DFT results

1. Ca4 Mg1 S4 Te1 in Immm: HSE06 calculated band gap 2.56 eV